Relaxed structures from a DFT study of Cl substituting for Ni at the coincidence interface of Si-terminated NiSi2(111) with N-terminated TiN(111)

They can include metastable forms and reference structures, such as a clean host or a free molecule. Learned potentials proposed many of the starting structures, and made any amorphous part.

A periodic cell (ClN48Ni35Si72Ti36), relaxed in r2SCAN with the first 45 atoms held:
192
Lattice="9.52 3.2978 0 -7.616 6.5957 0 -0.0159 -0.3525 24.9285" pbc="T T T"
Ti 0.306 1.656 19.233
Ti 2.287 3.661 19.218
Ti -0.454 4.377 19.205
Ti -3.348 4.911 19.335
Ti -6.318 5.461 19.349
Ti 3.211 0.944 19.36
Ti -2.504 2.222 19.355
Ti 8.033 2.756 19.421
Ti 5.094 3.204 19.421
Ti 4.212 5.913 19.357
Ti 1.45 6.527 19.365
Ti -1.447 7.036 19.392
N 1.895 2.041 20.399
N -0.888 2.814 20.391
N 1.159 4.834 20.39
N 4.813 1.485 20.456
N 6.697 3.858 20.46
N -1.688 5.34 20.525
N 0.177 7.631 20.457
N 0.099 0.089 20.561
N -3.789 3.319 20.61
N 3.753 4.257 20.557
N -4.71 5.871 20.609
N 3.059 7.093 20.62
Si -4.98 4.329 21.495
Si 1.004 1.163 21.707
Si -1.187 4.036 21.697
Si 2.369 4.491 21.696
Si 6.536 4.207 22.139
Si 0.58 7.601 22.135
Si -3.011 7.752 22.138
Ni -3.132 3.182 22.677
Ni -4.908 6.486 22.681
Ni 2.627 6.594 22.68
Ni 0.74 3.223 22.897
Ni 8.427 3.162 22.915
Ni 4.562 3.312 22.918
Ni -1.251 6.493 22.939
Si -1.142 2.089 23.432
Si 2.664 2.154 23.442
Si 0.696 5.419 23.445
Si 6.453 2.124 23.494
Si -3.08 5.336 23.52
Si 4.481 5.473 23.521
Si 2.723 8.744 23.526
Si -3.07 3.59 0.053
Si -4.912 6.873 0.053
Si 2.685 6.94 0.061
Si 0.772 3.608 0.176
Si 8.445 3.608 0.187
Si 4.547 3.651 0.196
Si -1.152 6.856 0.207
Ni -1.167 2.516 0.891
Ni 2.675 2.459 0.907
Ni 6.487 2.513 0.89
Ni 0.81 5.835 0.913
Ni 2.724 9.113 0.95
Ni -3.056 5.768 0.954
Ni 4.568 5.85 0.952
Si -1.117 4.706 1.647
Si 2.685 4.693 1.65
Si 0.755 1.421 1.678
Si -4.941 4.719 1.729
Si 6.474 4.718 1.671
Si -3.033 7.993 1.663
Si 0.797 8.027 1.667
Si -1.131 2.535 3.222
Si 2.677 2.515 3.234
Si 6.502 2.54 3.23
Si 0.806 5.831 3.236
Si -3.042 5.829 3.257
Si 4.606 5.862 3.254
Si 2.697 9.139 3.254
Ni 0.743 1.441 4.019
Ni -1.11 4.731 3.956
Ni 2.725 4.714 3.962
Ni 6.506 4.737 3.996
Ni -3.023 8.044 3.983
Ni 0.794 8.042 3.985
Ni -4.936 4.76 4.055
Si 0.793 3.647 4.746
Si -1.115 6.921 4.723
Si -3.011 3.644 4.766
Si 4.634 3.647 4.794
Si 8.384 3.641 4.838
Si 2.691 6.921 4.763
Si -4.953 6.981 4.798
Si 2.772 4.753 6.306
Si 0.793 8.027 6.324
Si -3.022 8.079 6.316
Si -1.095 4.682 6.359
Si -4.95 4.824 6.366
Si 6.576 4.82 6.385
Si 0.661 1.532 6.466
Ni -3.069 3.737 7.017
Ni 0.88 3.75 6.987
Ni -1.136 6.925 6.964
Ni 2.713 6.924 7.041
Ni 8.341 3.562 7.149
Ni 4.679 3.656 7.099
Ni -4.952 7.06 7.082
Si -6.821 5.845 7.817
Si -3.042 5.926 7.815
Si 2.724 2.671 7.895
Si 0.768 5.896 7.858
Si 4.618 5.854 7.868
Si 6.475 2.499 7.978
Ni -1.034 2.685 8.22
Si -2.836 3.728 9.307
Si 0.799 3.789 9.32
Si -1.181 7.033 9.309
Si 8.111 4.089 9.427
Si 2.707 6.789 9.43
Si -5.053 7.209 9.469
Si 4.862 3.58 9.578
Ni -6.715 5.776 10.062
Ni 4.796 5.825 10.127
Ni 0.618 5.907 10.122
Ni -3.071 6.086 10.066
Ni 0.497 1.732 10.179
Ni 2.797 2.842 10.17
Si -4.781 4.754 10.489
Cl 0.65 8.9 10.733
Si 4.433 1.517 11.206
Si -1.23 2.831 11.214
Si 6.472 4.511 11.301
Si -1.379 5.223 11.343
Si 2.397 3.712 12.184
Si 4.325 5.999 12.236
Si 1.186 6.436 12.178
Si 0.53 1.515 12.296
Si -6.145 5.476 12.288
N 4.775 1.569 12.945
N 2.902 7.078 12.873
N -0.775 2.557 13.048
N 6.675 3.838 12.981
N 0.275 -0.042 13.12
N 3.785 4.453 13.077
N 1.223 4.867 13.062
N -1.737 5.365 13.083
N 1.921 2.228 13.151
N 0.232 7.49 13.194
N -3.888 3.193 13.264
N -4.796 5.924 13.277
Ti 6.454 2.08 14.106
Ti -3.088 6.511 14.147
Ti -2.199 3.746 14.25
Ti -1.299 0.973 14.3
Ti 3.652 2.614 14.352
Ti 0.661 3.271 14.429
Ti 5.498 4.79 14.362
Ti -0.287 5.943 14.383
Ti 1.618 8.219 14.447
Ti 1.732 0.519 14.54
Ti -4.949 4.341 14.529
Ti 2.627 5.409 14.538
N -1.508 7.07 15.507
N 3.331 1.009 15.59
N 0.36 1.589 15.582
N -2.476 2.104 15.556
N 7.977 2.67 15.565
N 5.177 3.17 15.554
N 2.318 3.757 15.594
N -0.589 4.32 15.573
N -3.384 4.865 15.572
N 1.354 6.553 15.624
N -6.277 5.436 15.659
N 4.209 5.955 15.662
Ti 0.082 -0.065 16.849
Ti 4.853 1.543 16.826
Ti 2.011 2.144 16.819
Ti -0.886 2.666 16.789
Ti -3.747 3.18 16.843
Ti 6.732 3.747 16.831
Ti 1.036 4.895 16.833
Ti -1.839 5.401 16.777
Ti -4.647 5.97 16.849
Ti 0.108 7.643 16.847
Ti 3.892 4.33 16.857
Ti 2.944 7.108 16.905
N 0.707 3.224 17.993
N -2.147 3.794 18.044
N 1.662 0.476 18.059
N -1.25 1.039 18.072
N 6.431 2.124 18.141
N 3.61 2.616 18.076
N -4.979 4.327 18.108
N 5.471 4.841 18.11
N 2.642 5.419 18.065
N -0.212 6.02 18.06
N -3.051 6.52 18.097
N 1.654 8.208 18.118

A periodic cell (N48Ni36Si72Ti36), relaxed in r2SCAN with the first 45 atoms held:
192
Lattice="9.52 3.2978 0 -7.616 6.5957 0 -0.0159 -0.3525 24.9285" pbc="T T T"
Ti 0.306 1.656 19.233
Ti 2.287 3.661 19.218
Ti -0.454 4.377 19.205
Ti -3.348 4.911 19.335
Ti -6.318 5.461 19.349
Ti 3.211 0.944 19.36
Ti -2.504 2.222 19.355
Ti 8.033 2.756 19.421
Ti 5.094 3.204 19.421
Ti 4.212 5.913 19.357
Ti 1.45 6.527 19.365
Ti -1.447 7.036 19.392
N 1.895 2.041 20.399
N -0.888 2.814 20.391
N 1.159 4.834 20.39
N 4.813 1.485 20.456
N 6.697 3.858 20.46
N -1.688 5.34 20.525
N 0.177 7.631 20.457
N 0.099 0.089 20.561
N -3.789 3.319 20.61
N 3.753 4.257 20.557
N -4.71 5.871 20.609
N 3.059 7.093 20.62
Si -4.98 4.329 21.495
Si 1.004 1.163 21.707
Si -1.187 4.036 21.697
Si 2.369 4.491 21.696
Si 6.536 4.207 22.139
Si 0.58 7.601 22.135
Si -3.011 7.752 22.138
Ni -3.132 3.182 22.677
Ni -4.908 6.486 22.681
Ni 2.627 6.594 22.68
Ni 0.74 3.223 22.897
Ni 8.427 3.162 22.915
Ni 4.562 3.312 22.918
Ni -1.251 6.493 22.939
Si -1.142 2.089 23.432
Si 2.664 2.154 23.442
Si 0.696 5.419 23.445
Si 6.453 2.124 23.494
Si -3.08 5.336 23.52
Si 4.481 5.473 23.521
Si 2.723 8.744 23.526
Si -3.073 3.587 0.052
Si -4.912 6.869 0.053
Si 2.681 6.94 0.057
Si 0.775 3.603 0.173
Si 8.442 3.608 0.187
Si 4.551 3.652 0.192
Si -1.154 6.854 0.205
Ni -1.168 2.517 0.892
Ni 2.688 2.459 0.894
Ni 6.485 2.51 0.891
Ni 0.806 5.831 0.901
Ni 4.56 5.85 0.948
Ni -3.056 5.761 0.951
Ni 2.72 9.112 0.952
Si -1.115 4.707 1.649
Si 2.677 4.689 1.641
Si 0.765 1.426 1.659
Si -4.942 4.716 1.725
Si 6.469 4.719 1.656
Si -3.033 7.984 1.661
Si 0.792 8.018 1.658
Si -1.129 2.532 3.219
Si 2.693 2.514 3.22
Si 6.498 2.531 3.227
Si 0.797 5.826 3.222
Si 4.595 5.855 3.248
Si -3.041 5.815 3.252
Si 2.695 9.137 3.253
Ni 2.704 4.71 3.948
Ni 0.772 1.455 3.984
Ni -1.105 4.728 3.962
Ni 6.497 4.735 3.973
Ni -4.939 4.752 4.048
Ni -3.019 8.021 3.98
Ni 0.785 8.026 3.976
Si -1.116 6.908 4.747
Si -3.01 3.633 4.751
Si 0.789 3.64 4.769
Si 4.62 3.638 4.756
Si 8.399 3.648 4.753
Si 2.685 6.911 4.754
Si -4.955 6.971 4.801
Si 2.737 4.737 6.29
Si 0.783 8.014 6.308
Si -3.022 8.06 6.311
Si 0.699 1.527 6.43
Si -1.097 4.683 6.362
Si -4.952 4.798 6.353
Si 6.584 4.791 6.378
Ni 4.652 3.65 7.035
Ni 8.401 3.579 7.006
Ni -3.059 3.705 6.993
Ni 0.858 3.723 7.03
Ni -1.132 6.921 7.012
Ni 2.695 6.908 7.033
Ni -4.948 7.028 7.093
Si 6.518 2.529 7.833
Si -6.838 5.817 7.803
Si 4.607 5.831 7.842
Si -3.041 5.91 7.82
Si 2.732 2.643 7.908
Si 0.762 5.877 7.877
Ni -1.058 2.543 8.322
Si -2.951 3.724 9.236
Si 8.399 3.628 9.351
Si 0.794 3.747 9.363
Si 2.649 6.84 9.427
Si -1.191 6.993 9.405
Si 4.68 3.668 9.46
Si -5.01 7.192 9.5
Ni -6.774 5.77 10.034
Ni 6.527 2.53 10.072
Ni 4.733 5.823 10.104
Ni 0.633 5.919 10.139
Ni -3.107 6.001 10.057
Ni 0.534 1.636 10.189
Ni 2.768 2.796 10.185
Si -4.847 4.73 10.475
Si -1.358 2.719 10.719
Si 4.647 1.569 11.168
Si -1.398 5.101 11.317
Si 6.571 4.325 11.393
Si 2.388 3.71 12.186
Si 4.343 5.97 12.227
Si 1.203 6.477 12.175
Si 0.403 1.606 12.315
Si -6.219 5.511 12.265
N 2.902 7.084 12.885
N 4.785 1.559 12.97
N 0.224 -0.012 13.112
N 1.897 2.239 13.147
N 6.709 3.831 13.103
N 3.788 4.446 13.08
N 1.225 4.885 13.063
N -1.736 5.331 13.055
N -0.76 2.565 13.245
N -4.826 5.922 13.241
N 0.226 7.512 13.176
N -3.884 3.179 13.26
Ti 6.453 2.047 14.134
Ti -3.099 6.493 14.122
Ti -2.173 3.71 14.202
Ti 3.652 2.608 14.342
Ti -1.274 0.981 14.364
Ti 5.488 4.793 14.398
Ti -0.284 5.936 14.358
Ti 1.729 0.527 14.507
Ti 0.679 3.282 14.455
Ti -4.96 4.346 14.502
Ti 2.626 5.419 14.535
Ti 1.621 8.219 14.453
N -3.386 4.859 15.55
N -1.511 7.062 15.498
N 3.327 1.005 15.577
N 0.382 1.585 15.617
N -2.479 2.108 15.578
N 7.978 2.663 15.587
N 5.174 3.167 15.567
N 2.334 3.762 15.606
N -0.591 4.323 15.577
N 1.349 6.552 15.623
N -6.275 5.441 15.65
N 4.209 5.961 15.662
Ti 4.852 1.543 16.818
Ti 2.018 2.142 16.826
Ti -0.888 2.672 16.805
Ti -3.746 3.19 16.844
Ti 6.732 3.745 16.848
Ti 1.042 4.899 16.838
Ti -1.844 5.41 16.766
Ti -4.652 5.972 16.838
Ti 0.107 7.638 16.85
Ti 0.09 -0.076 16.862
Ti 3.892 4.332 16.864
Ti 2.951 7.105 16.899
N 0.711 3.227 17.995
N -2.148 3.8 18.043
N 1.664 0.475 18.061
N -1.247 1.037 18.077
N 6.43 2.119 18.143
N 3.613 2.616 18.078
N -4.981 4.331 18.107
N 5.473 4.847 18.112
N 2.644 5.422 18.069
N -0.214 6.016 18.06
N -3.055 6.52 18.092
N 1.656 8.201 18.119

A periodic cell (ClN48Ni35Si72Ti36), relaxed in r2SCAN with the first 45 atoms held:
192
Lattice="9.52 3.2978 0 -7.616 6.5957 0 -0.0159 -0.3525 24.9285" pbc="T T T"
Ti 0.306 1.656 19.233
Ti 2.287 3.661 19.218
Ti -0.454 4.377 19.205
Ti -3.348 4.911 19.335
Ti -6.318 5.461 19.349
Ti 3.211 0.944 19.36
Ti -2.504 2.222 19.355
Ti 8.033 2.756 19.421
Ti 5.094 3.204 19.421
Ti 4.212 5.913 19.357
Ti 1.45 6.527 19.365
Ti -1.447 7.036 19.392
N 1.895 2.041 20.399
N -0.888 2.814 20.391
N 1.159 4.834 20.39
N 4.813 1.485 20.456
N 6.697 3.858 20.46
N -1.688 5.34 20.525
N 0.177 7.631 20.457
N 0.099 0.089 20.561
N -3.789 3.319 20.61
N 3.753 4.257 20.557
N -4.71 5.871 20.609
N 3.059 7.093 20.62
Si -4.98 4.329 21.495
Si 1.004 1.163 21.707
Si -1.187 4.036 21.697
Si 2.369 4.491 21.696
Si 6.536 4.207 22.139
Si 0.58 7.601 22.135
Si -3.011 7.752 22.138
Ni -3.132 3.182 22.677
Ni -4.908 6.486 22.681
Ni 2.627 6.594 22.68
Ni 0.74 3.223 22.897
Ni 8.427 3.162 22.915
Ni 4.562 3.312 22.918
Ni -1.251 6.493 22.939
Si -1.142 2.089 23.432
Si 2.664 2.154 23.442
Si 0.696 5.419 23.445
Si 6.453 2.124 23.494
Si -3.08 5.336 23.52
Si 4.481 5.473 23.521
Si 2.723 8.744 23.526
Si -3.085 3.533 0.05
Si -4.923 6.812 0.054
Si 2.668 6.875 0.052
Si 0.759 3.522 0.179
Si 8.425 3.538 0.189
Si 4.542 3.577 0.19
Si -1.167 6.782 0.207
Ni -1.196 2.44 0.902
Ni 2.682 2.384 0.903
Ni 6.473 2.432 0.899
Ni 0.8 5.747 0.895
Ni 4.551 5.768 0.937
Ni 2.704 9.03 0.941
Ni -3.078 5.695 0.957
Si 0.748 1.34 1.645
Si -1.136 4.63 1.641
Si 2.672 4.608 1.65
Si -4.962 4.623 1.715
Si 6.445 4.629 1.68
Si -3.04 7.904 1.69
Si 0.776 7.929 1.658
Si -1.178 2.4 3.226
Si 2.682 2.381 3.23
Si 6.476 2.393 3.241
Si 0.775 5.687 3.214
Si 4.571 5.713 3.237
Si 2.664 9.001 3.237
Si -3.079 5.686 3.258
Ni -1.144 4.606 3.947
Ni 0.738 1.32 3.954
Ni -4.982 4.593 4.033
Ni 2.695 4.57 3.962
Ni 6.452 4.583 4.023
Ni -3.031 7.879 4.035
Ni 0.768 7.873 3.977
Si -3.044 3.496 4.745
Si 0.751 3.504 4.719
Si 8.374 3.489 4.747
Si 4.587 3.482 4.845
Si -4.998 6.806 4.756
Si -1.124 6.757 4.794
Si 2.657 6.753 4.786
Si -1.166 4.509 6.343
Si -5.022 4.57 6.331
Si 2.69 4.55 6.299
Si 0.765 7.808 6.309
Si 0.652 1.325 6.351
Si 6.522 4.593 6.425
Si -3.04 7.848 6.362
Ni 8.365 3.371 7
Ni -3.127 3.524 6.988
Ni 0.77 3.538 6.962
Ni -5.026 6.767 7.025
Ni -1.11 6.709 7.098
Ni 2.642 6.697 7.107
Ni 4.552 3.418 7.19
Si 2.543 2.35 7.83
Si -3.08 5.724 7.799
Si 2.63 8.882 7.847
Si 6.515 2.294 7.872
Si 4.571 5.671 7.867
Si 0.775 5.62 7.981
Ni -1.142 2.343 8.279
Si 0.704 3.439 9.244
Si -2.948 3.641 9.234
Si 8.416 3.427 9.316
Si -5.141 6.822 9.36
Si 4.991 3.639 9.459
Si 2.672 6.561 9.542
Si -0.965 6.689 9.482
Ni 0.549 1.42 10.137
Ni 4.814 5.748 10.137
Ni -3.051 5.936 10.069
Ni 2.599 8.782 10.149
Ni 6.659 2.271 10.153
Ni 0.81 5.413 10.358
Si -4.804 4.637 10.559
Si -1.383 2.527 10.651
Cl 3.46 2.718 10.721
Si 0.655 7.629 11.295
Si 6.602 4.169 11.401
Si -1.413 4.91 11.371
Si -2.577 7.805 11.366
Si 2.059 4.134 12.18
Si 0.421 1.645 12.29
Si -6.199 5.48 12.314
Si 4.3 6.062 12.284
N 1.875 2.421 12.978
N 3.675 4.53 13.016
N 0.218 7.645 13.049
N 0.263 0.038 13.115
N 4.842 1.531 13.062
N 6.689 3.827 13.121
N -1.754 5.332 13.061
N 3.076 7.17 13.108
N -0.767 2.573 13.237
N -3.841 3.182 13.27
N -4.791 5.988 13.254
N 1.069 4.913 13.359
Ti 6.437 2.108 14.229
Ti -2.165 3.725 14.228
Ti -0.229 6.009 14.231
Ti -3.118 6.488 14.196
Ti 3.606 2.681 14.256
Ti -1.26 1.004 14.358
Ti 5.477 4.823 14.402
Ti 1.618 8.203 14.386
Ti 1.719 0.515 14.534
Ti 0.678 3.287 14.471
Ti -4.942 4.358 14.509
Ti 2.602 5.512 14.511
N -1.498 7.082 15.512
N 3.319 1.043 15.567
N 0.382 1.589 15.622
N -2.479 2.114 15.58
N 7.993 2.682 15.584
N 5.15 3.193 15.563
N 2.333 3.787 15.601
N -0.579 4.359 15.569
N -3.356 4.882 15.575
N 1.33 6.588 15.617
N -6.268 5.466 15.653
N 4.208 5.982 15.666
Ti 4.84 1.573 16.806
Ti 2.017 2.14 16.828
Ti -0.881 2.664 16.817
Ti -3.738 3.222 16.846
Ti 6.723 3.763 16.846
Ti 1.037 4.923 16.829
Ti -1.823 5.439 16.776
Ti 0.08 -0.056 16.86
Ti 3.899 4.337 16.855
Ti -4.624 5.98 16.851
Ti 2.953 7.135 16.894
Ti 0.109 7.656 16.853
N 0.715 3.236 17.99
N -2.137 3.81 18.043
N 1.664 0.477 18.059
N -1.253 1.042 18.083
N 6.427 2.131 18.139
N 3.608 2.63 18.076
N -4.976 4.342 18.112
N 5.47 4.857 18.111
N 2.649 5.435 18.063
N -0.206 6.031 18.067
N -3.053 6.531 18.094
N 1.656 8.206 18.121

A periodic cell (ClN48Ni35Si72Ti36), relaxed in r2SCAN with the first 45 atoms held:
192
Lattice="9.52 3.2978 0 -7.616 6.5957 0 -0.0159 -0.3525 24.9285" pbc="T T T"
Ti 0.306 1.656 19.233
Ti 2.287 3.661 19.218
Ti -0.454 4.377 19.205
Ti -3.348 4.911 19.335
Ti -6.318 5.461 19.349
Ti 3.211 0.944 19.36
Ti -2.504 2.222 19.355
Ti 8.033 2.756 19.421
Ti 5.094 3.204 19.421
Ti 4.212 5.913 19.357
Ti 1.45 6.527 19.365
Ti -1.447 7.036 19.392
N 1.895 2.041 20.399
N -0.888 2.814 20.391
N 1.159 4.834 20.39
N 4.813 1.485 20.456
N 6.697 3.858 20.46
N -1.688 5.34 20.525
N 0.177 7.631 20.457
N 0.099 0.089 20.561
N -3.789 3.319 20.61
N 3.753 4.257 20.557
N -4.71 5.871 20.609
N 3.059 7.093 20.62
Si -4.98 4.329 21.495
Si 1.004 1.163 21.707
Si -1.187 4.036 21.697
Si 2.369 4.491 21.696
Si 6.536 4.207 22.139
Si 0.58 7.601 22.135
Si -3.011 7.752 22.138
Ni -3.132 3.182 22.677
Ni -4.908 6.486 22.681
Ni 2.627 6.594 22.68
Ni 0.74 3.223 22.897
Ni 8.427 3.162 22.915
Ni 4.562 3.312 22.918
Ni -1.251 6.493 22.939
Si -1.142 2.089 23.432
Si 2.664 2.154 23.442
Si 0.696 5.419 23.445
Si 6.453 2.124 23.494
Si -3.08 5.336 23.52
Si 4.481 5.473 23.521
Si 2.723 8.744 23.526
Si -3.106 3.567 0.051
Si -4.946 6.848 0.055
Si 2.643 6.915 0.057
Si 0.735 3.58 0.174
Si 4.513 3.625 0.192
Si 8.401 3.586 0.189
Si -1.199 6.829 0.205
Ni 2.644 2.431 0.895
Ni -1.208 2.496 0.893
Ni 6.444 2.481 0.897
Ni 0.754 5.806 0.903
Ni 4.519 5.821 0.943
Ni -3.1 5.732 0.952
Ni 2.674 9.08 0.951
Si 2.628 4.665 1.629
Si 0.716 1.393 1.657
Si -4.989 4.684 1.721
Si -1.167 4.679 1.666
Si 6.426 4.692 1.653
Si -3.08 7.952 1.663
Si 0.744 7.987 1.669
Si -1.203 2.492 3.223
Si 2.613 2.471 3.221
Si 6.423 2.484 3.235
Si 0.709 5.786 3.226
Si 4.524 5.812 3.24
Si -3.115 5.771 3.256
Si 2.618 9.089 3.251
Ni 2.619 4.675 3.922
Ni 0.686 1.4 3.978
Ni -5.014 4.703 4.042
Ni -1.194 4.684 3.998
Ni 6.426 4.691 3.962
Ni -3.104 7.973 3.982
Ni 0.709 7.978 3.995
Si 4.533 3.603 4.735
Si -3.107 3.576 4.775
Si 0.715 3.591 4.752
Si 8.309 3.6 4.771
Si -5.045 6.917 4.797
Si -1.208 6.87 4.77
Si 2.612 6.86 4.754
Si -5.057 4.744 6.349
Si 2.631 4.681 6.263
Si 0.662 7.949 6.329
Si -3.147 8 6.317
Si 0.579 1.472 6.41
Si -1.232 4.608 6.407
Si 6.46 4.725 6.365
Ni 8.275 3.511 7.036
Ni -3.212 3.611 7.026
Ni 4.526 3.596 6.982
Ni 0.758 3.653 7.003
Ni 2.613 6.846 7.035
Ni -1.265 6.874 7.052
Ni -5.081 6.964 7.09
Si -3.182 5.849 7.828
Si 0.624 5.802 7.846
Si 6.356 2.488 7.856
Si 2.62 2.57 7.925
Si 2.562 9.136 7.855
Si 4.5 5.783 8.065
Ni -1.177 2.487 8.291
Si -3.02 3.733 9.24
Si 2.425 7.021 9.236
Si 0.599 3.655 9.322
Si 8.245 3.587 9.372
Si 4.481 3.677 9.369
Si -1.426 7.003 9.469
Si -5.2 7.07 9.536
Ni 6.33 2.565 10.115
Ni -3.301 5.901 10.082
Ni 0.319 5.86 10.095
Ni 0.384 1.581 10.204
Ni 2.644 2.673 10.21
Ni 2.49 8.961 10.213
Si -5.003 4.376 10.465
Si -1.505 2.658 10.735
Cl 2.318 5.702 10.956
Si 4.496 1.525 11.229
Si 0.344 7.952 11.229
Si -1.518 5.044 11.323
Si 6.5 4.235 11.52
Si 4.81 5.753 12.004
Si 2.372 3.692 12.245
Si 0.411 1.594 12.343
Si -6.253 5.416 12.359
N 4.768 1.557 13.011
N 3.835 4.448 13.05
N -1.768 5.336 13.049
N 0.159 7.684 13.003
N 0.23 0.01 13.172
N 1.913 2.183 13.191
N 6.752 3.806 13.211
N 1.189 4.73 13.192
N -4.805 5.945 13.233
N -0.75 2.55 13.273
N -3.792 3.171 13.296
N 2.975 7.242 13.289
Ti -0.165 5.955 14.119
Ti -3.097 6.469 14.137
Ti 6.405 2.071 14.185
Ti -2.118 3.713 14.232
Ti -1.248 0.985 14.413
Ti 3.639 2.624 14.38
Ti 5.471 4.818 14.449
Ti 2.632 5.535 14.371
Ti 1.6 8.188 14.395
Ti 1.734 0.511 14.528
Ti 0.711 3.272 14.479
Ti -4.946 4.33 14.475
N -0.559 4.356 15.541
N -1.481 7.052 15.463
N 3.334 1.004 15.59
N -2.467 2.116 15.609
N 7.982 2.671 15.609
N 5.172 3.176 15.597
N 2.349 3.78 15.609
N -3.356 4.874 15.56
N 4.201 5.968 15.648
N 1.335 6.554 15.566
N 0.396 1.57 15.654
N -6.268 5.45 15.675
Ti -1.808 5.43 16.749
Ti 4.853 1.557 16.826
Ti -0.878 2.67 16.826
Ti 1.045 4.917 16.797
Ti 0.108 7.636 16.837
Ti 0.086 -0.07 16.891
Ti 2.018 2.115 16.852
Ti -3.733 3.221 16.853
Ti 6.719 3.752 16.87
Ti 3.899 4.334 16.861
Ti -4.62 5.976 16.858
Ti 2.95 7.101 16.87
N 0.719 3.239 17.991
N -2.135 3.812 18.041
N 1.667 0.463 18.069
N -1.246 1.041 18.085
N 6.434 2.119 18.145
N 3.615 2.622 18.082
N -4.982 4.333 18.107
N 5.467 4.86 18.116
N 2.645 5.426 18.063
N -0.198 6.018 18.056
N -3.046 6.519 18.092
N 1.655 8.191 18.114
